[MACE-MPA-0 (machine-learned potential)] CaNiCN (P4/nmm): ΔEf = -0.6 eV atom⁻¹
[HSE06] MoSi2-type Au₂Al, chromium atom occupying an aluminum lattice site (Cr_Al), 1 in 9 (remark: doubtful: it includes the strain energy of another functional's geometry): energy of substitution = 0.5 eV